Formula	Space group	Functional	Atomic volume [Å³ per atom]
L12 NbCo3	Pm-3m	DFT-PBEsol	11.5